Calculations on orthorhombic VZr2HfN2 [#38] (at the lattice parameters of HfZr2TiN2) with GGA-PBE yield an average DOS within approximately ±0.2 eV of the Fermi level of 0.521 states/eV per atom.
With LDA, we obtain for orthorhombic CoV2InH6 [#38] an average DOS within approximately ±0.2 eV of the Fermi level of 0.451 states/eV per atom.
Calculations on trigonal Zr3STe5 [#156] (biaxially strained by -2% in the (0001) plane) with LDA yield an average DOS within approximately ±0.2 eV of the Fermi level of 0.343 states/eV per atom.
Calculations on TiNbMo2 [Fm-3m] with optB88-vdW yield an average DOS within approximately ±0.2 eV of the Fermi level of 1.129 states/eV per atom and an average band velocity magnitude at E_F of 4.950 10⁵ m/s.
Calculations on 2H-tantalum(IV) sulfide with LDA (VWN) yield an average DOS within approximately ±0.2 eV of the Fermi level of 0.755 states/eV per atom.
Calculations on tetragonal In2Zr3Ba3C2 [#115] with revTPSS yield an average DOS within approximately ±0.2 eV of the Fermi level of 0.570 states/eV per atom.
Calculations on rhombohedral Ga3B2P3Sb2 [#160] (pressure: 8 GPa) with GGA-PBE (remark: doubtful: the k-mesh, or the interpolation on it, may be too coarse) yield an average DOS within approximately ±0.2 eV of the Fermi level of 0.121 states/eV per atom.
With r²SCAN, we obtain for hexagonal IrRu [#187] an average DOS within approximately ±0.2 eV of the Fermi level of 0.908 states/eV per atom and an average band velocity magnitude at E_F of 5.359 10⁵ m/s.
With optB88-vdW, we obtain for YPb3 [Pm-3m] an average DOS within approximately ±0.2 eV of the Fermi level of 0.633 states/eV per atom, an average band velocity magnitude at E_F of 6.113 10⁵ m/s, a polycrystalline shear modulus in the Voigt-Reuss-Hill approximation of 6.80 GPa, a VRH Young's modulus of 19.43 GPa, an elastic stiffness constant C11 of 48.21 GPa and an elastic stiffness constant C12 of 44.54 GPa.
Calculations on hexagonal WN (tungsten mononitride) [#189] with GGA-PBE yield an average DOS within approximately ±0.2 eV of the Fermi level of 0.812 states/eV per atom.
Calculations on monoclinic Ti2SiGe3 [#5] (-0.5% uniaxial strain parallel to [001]) with GGA-PBEsol yield an average DOS within approximately ±0.2 eV of the Fermi level of 0.363 states/eV per atom.
With GFN1-xTB (tight binding), we obtain for hexagonal SiGe [#194] an average DOS within approximately ±0.2 eV of the Fermi level of 0.495 states/eV per atom, an average band velocity magnitude at E_F of 6.307 10⁵ m/s and an E − E(R-3m) of 385.7 meV atom⁻¹.
Calculations on rhombohedral Ni3Cr [#166] with GGA-PBE yield an average DOS within approximately ±0.2 eV of the Fermi level of 1.531 states/eV per atom, an average band velocity magnitude at E_F of 2.394 10⁵ m/s, an electron spin polarization in an energy window around E_F of -24.66 % and a largest single-site spin moment (m_max) of 0.380 Bohr magnetons.
Calculations on VTaN2 [P-3m1] with GGA-PBEsol yield an average DOS within approximately ±0.2 eV of the Fermi level of 0.414 states/eV per atom and an average band velocity magnitude at E_F of 2.912 10⁵ m/s.
With rev-vdW-DF2, we obtain for CdMgO2 [P4/nmm] an average DOS within approximately ±0.2 eV of the Fermi level of 0.125 states/eV per atom.
With GGA-PBE, we obtain for cubic HgKCl3 [#221] (pressure: 2 GPa) an average DOS within approximately ±0.2 eV of the Fermi level of 0.077 states/eV per atom.